{"compound": "TiSi₂(C54)(001), rearranged from the bare surface, at 15.3 adsorbed Br per nm²", "system": "reaction HBr(g) → Br(surface) + 1/2 H2(g), 1.57 nm² cell", "method": "RPBE//r2SCAN+rVV10", "remark": "not checked against measurements; a lower structure may exist; a rebuilt layer, which a real surface needn't reach; r2SCAN+rVV10's magnetism here may be an artefact", "mean ΔE_rxn from zero up to this coverage [eV]": -0.63}
{"compound": "bare, unpassivated (001) surface of the monoclinic polymorph of HfO₂", "system": "C atom (in C2H5O; bonded to 2 H, O and C) of reacted Si(OEt)4 (split into C6H15O3Si (on Hf and O) and C2H5O (on Hf)), coverage 0.95 per nm²", "method": "r2SCAN+rVV10", "remark": "the surface is metastable, as it has a lower form; other products may be lower", "length of the C–H bond [Å]": 1.09, "length of the C–O bond [Å]": 1.42, "bonded C–C distance [Å]": 1.51, "Δz above the uppermost heavy atom of the adsorbate-free surface [Å]": 1.8}
{"compound": "AlN(10-10) passivated with one OH group on every outermost Al and one H atom on every outermost N", "system": "band of the symmetric C-H stretch of CH3 bonded to Si (3 modes per cell) at the reacting site after the step O-H* + SiMe3(NMe2) → O-SiMe3* + HNMe2, 0.9 nm² cell", "method": "r2SCAN+rVV10", "remark": "the product may have lower forms", "harmonic frequency ω of the band's lowest-frequency mode [cm⁻¹]": 2997, "max. harmonic freq. in the band [cm⁻¹]": 3006}
{"compound": "cubic gallium(III) arsenide", "system": "defect pair of Ga-site Sn and antisite As on the Ga sublattice (Sn_{Ga}–As_{Ga}), charge 0, spin 1/2, about Cs symmetry, nucleus: As with 3 Ga at 2.44 to 2.45 Å and 1 As at 2.51 Å, 2.51 Å from the atom with the most spin", "method": "HSE06", "remark": "the isotropic part lacks core polarization; in a test radical the isotropic part was over 25% off the all-electron value", "principal HFCC A(⁷⁵As), smallest in magnitude [MHz]": 67.3, "intermediate-magnitude principal value of the ⁷⁵As hyperfine tensor [MHz]": 67.4, "⁷⁵As principal hyperfine coupling constant of largest magnitude [MHz]": 167}
{"compound": "ordered GeSe₀.₇₅S₀.₂₅", "space_group": "No. 2", "system": "Ge-site Pt (Pt_{Ge}), an ordered alloy, on the 2i site with 1 S + 2 Se neighbours at a mean 2.53 Å, in the growth that favours it most, with chemical potentials relative to the elements of -1.48 eV for Pt and 0 eV for Ge", "method": "r2SCAN+rVV10 with HSE06 band edges", "remark": "not checked against measurements", "defect formation energy of the +1 charge state for EF at the valence band edge [eV]": 2.12, "defect formation energy of the 0 charge state for EF at the valence band edge [eV]": 2.31, "defect formation energy of the -1 charge state for EF at the valence band edge [eV]": 3.09, "defect formation energy of the -2 charge state for EF at the valence band edge [eV]": 3.69, "formation energy (EF = Eg/2) [eV]": 2.24}
{"compound": "bare Ag(111) surface", "system": "ordered monolayer of the thiol C12H23F3S (R-SH → RS* + ½ H2, R = 12,12,12-trifluorododecyl), 3.47 molecules per nm², 1 per cell", "method": "BEEF-vdW on rev-vdW-DF2 geometries", "remark": "not checked against measurements; without the metal adatoms that real thiolates bind", "grafting energy per molecule from the vapour onto the ungrafted surface (favourable when negative) [eV]": -1.21}
{"compound": "(101) face of alpha-cristobalite SiO₂ carrying 4.9 hydroxyls per square nanometre as single silanols", "system": "C atom (in C4H13N2OZr; bonded to 3 H and N; C-N 1.47 Å; one of 3 alike) of the adsorbed product of the step O-Zr(NMe2)3* + H2O → O-Zr(NMe2)2(OH)* + HNMe2 (earlier: Zr(NMe2)4 binds at O-H and loses NMe2 as HNMe2), coverage 0.61 per nm²", "method": "HSE06 ΔSCF on r2SCAN+rVV10 geometries", "remark": "not checked against measurements; the product may have lower forms", "C 1s core-level binding-energy shift relative to C bonded to 3 H and N in gaseous Zr(NMe2)4, averaged over 8 such atoms [eV]": 0.14}
{"compound": "clean c-TaN(100) with a distorted structure", "system": "surface Ta atom (bonded to 5 N, and to F of the adsorbate; 0.6 Å below the adsorbate-free surface's top heavy atom; one of 2 alike) beside intact adsorbed BF3, coverage 0.65 per nm²", "method": "PBEsol ΔSCF on r2SCAN+rVV10 geometries", "remark": "its lab check passed, but had no case like this; the thin slab distorts; the surface is metastable, as it has a lower form; the slab is probably too thin, so it may be 0.4 eV off", "Ta 4f7/2 core-level shift with respect to the substrate line [eV]": -0.09}
{"compound": "amorphous indium-gallium oxide (2:1 In:Ga)", "system": "O atom (bonded to 2 In and 1 Ga; 2.90 Å from the defect) at interstitial H (charge +1; as a hydroxyl; nearest metals Ga at 2.3 Å, In at 2.4 Å, Ga at 2.6 Å, In at 3.0 Å and In at 3.4 Å)", "method": "r2SCAN", "remark": "such values missed their lab check; a learned potential made the glass", "C_Q (e²qQ/h) of ¹⁷O [MHz]": 5.68, "quadrupolar asymmetry parameter ηQ": 0.79}
{"compound": "hydroxylated w-ZnO(0001) with a bridging OH coverage of 5.6 nm⁻²", "system": "Sn atom (in C5H14NOSn; bonded to O, C and N, and to 2 O of the surface) of the adsorbed product of the step O-Sn(iPr)(NMe2)2* + H2O → O-Sn(iPr)(NMe2)(OH)* + HNMe2 (earlier: Sn(iPr)(NMe2)3 binds at O-H and loses NMe2 as HNMe2), coverage 0.92 per nm²", "method": "HSE06 ΔSCF on r2SCAN+rVV10 geometries", "remark": "not checked against measurements; the slab has an unscreened polarization field; the product may have lower forms", "core-level Sn 3d5/2 binding-energy shift (relative to Sn bonded to 3 N and C in gaseous Sn(iPr)(NMe2)3) [eV]": -2.02}
{"compound": "TaSi₂ (tantalum disilicide)", "space_group": "No. 180", "system": "interstitial H diffusion, at the highest saddle for diffusion in three dimensions, H next to 3 Si and 1 Ta", "method": "r2SCAN", "lower vibrational energy ħω of H perpendicular to the migration path (host atoms fixed) [meV]": 132, "upper local-mode energy ħω_⊥ of hydrogen transverse to the path (frozen host) [meV]": 205}
{"compound": "the reaction 5 Mo(C6H6)2(g) + 3 SiHCl3(g) + 3 H2(g) → Mo5Si3(s) + 10 C6H6(g) + 9 HCl(g)", "method": "r2SCAN+rVV10//rev-vdW-DF2", "remark": "this method missed its lab check, putting depositions too far uphill", "reaction energy from total electronic energies [eV]": -3.50, "reaction free energy at 200 °C with each gas at 1 bar [eV]": -9.32, "reaction free energy at 300 °C with each gas at 1 bar [eV]": -10.53, "reaction free energy at 400 °C with each gas at 1 bar [eV]": -11.72}
{"compound": "equilibrium [Bi(C₂H₅NO₂)(OH)(H₂O)₃]²⁺ + H₂O ⇌ [Bi(C₂H₄NO₂)(OH)(H₂O)₄]⁺ + H⁺ in aqueous solution", "system": "ligand, in any protonation state: glycinate", "method": "r2SCAN-D4/SMD//B3LYP-D4 with 12 explicit outer waters", "remark": "the same calculation in ωB97M-V/SMD missed its lab check; the method's mean absolute error on like measurements is 2.6 log units", "acidity constant pK_a at 25 °C": 1.5}
{"compound": "gaseous Nb(NH2)3", "system": "name: triamidoniobium", "method": "G0W0@ωB97X-D3(BJ)//ωB97X-D3(BJ)", "remark": "not checked against measurements", "EB of occupied level 1 (numbered from the HOMO, degenerate levels grouped) [eV]": 6.6, "EB of occupied level 2 (numbered from the HOMO, degenerate levels grouped) [eV]": 9.1, "EB of occupied level 3 (numbered from the HOMO, degenerate levels grouped) [eV]": 9.4, "EB of occupied level 4 (numbered from the HOMO, degenerate levels grouped) [eV]": 10.1, "EB of occupied level 5 (numbered from the HOMO, degenerate levels grouped) [eV]": 12.5, "EB of occupied level 6 (numbered from the HOMO, degenerate levels grouped) [eV]": 13.3}
{"compound": "F diffusion along the (11-21)[1-100] symmetric tilt grain boundary in hcp Ru", "method": "r2SCAN", "remark": "this method missed its lab check", "Q ∥ [1-100] (incl. any defect formation) [eV]": 2.20, "Q ∥ [11-2-6] (incl. any defect formation) [eV]": 2.20, "activation energy in the easiest direction minus the bulk value [eV]": 0.26, "activation enthalpy of s·δ·Dgb relative to volume diffusion, lowest-energy direction [eV]": -0.88}
{"compound": "gas-phase dissociation Mo(NtBu)(OH) → Mo(NtBu) + OH", "method": "CCSD(T)//ωB97X-D3(BJ)", "remark": "not checked against measurements; some of this molecule's thresholds have a large triples correction; a ground state's spin is unsure; spin-contaminated", "bond dissociation energy at 0 K [eV]": 5.02}